Simulation summary

| Compound | Space group | Functional | Result | measured |
|---|---|---|---|---|
| aluminium arsenide | - | r²SCAN+rVV10 | bulk modulus 77 GPa | bulk modulus 77 GPa (zincblende) |
| orthorhombic Fe2W3O12 | - | r²SCAN+U | bulk modulus 37 GPa | - |
| rhombohedral anhydrous beryllium sulfate | R-3, no. 148 | r²SCAN+rVV10 | density 2.52 g/cm³; energy above competing phases 37 meV/atom; cohesive energy 5.04 eV/atom | BeSO4 (tetragonal, I-4): density 2.443 g/cm³ (298 K) |
| hexagonal Fe6Ge2P | P-62m, no. 189 | r2SCAN | largest atomic moment 2.57 μB; magnetisation 1.37 T; size of the spin polarisation at Fermi level 35 %; lead of parallel spins over the best other order 34 meV per magnetic atom | - |